Computed values

At the PET-OMat-S (machine-learned potential) level, NaRbTe (space group P4/nmm, no. 129) (remark: without LO-TO splitting) shows a top zone-centre optical mode of 171 cm^-1.
According to HSE06, TaPd2 (space group Cmcm) (+1.6% biaxial strain in the (001) plane, other dimensions held) (remark: doubtful; without LO-TO splitting) has a top zone-centre optical mode of 212 cm^-1.